First-principles data

the Nb-V-Zn compound NbV2Zn3 (space group C2/m, monoclinic) was studied in DFT-r2SCAN, where its lowest optical phonon at the zone centre (negative if imaginary) equals 144.0 cm⁻¹.
Ba3LaN4 (barium lanthanum nitride) (space group I4/mmm, tetragonal) was studied in DFT-r2SCAN, where its density equals 5.879 g/cm³, its mean distance to the nearest neighbour equals 2.409 Å, its lattice constant a equals 5.873 Å, its lattice constant c equals 9.941 Å and its mean distance from the N site to its 6 nearest neighbours equals 2.791 Å.